Computed values

kesterite-type CuLi2PS4 was studied in DFT-LDA, where its mean electronic relative permittivity equals 6.018, its long-wavelength refractive index (mean over directions) equals 2.453 and its birefringence (extraordinary less ordinary index) equals 0.156.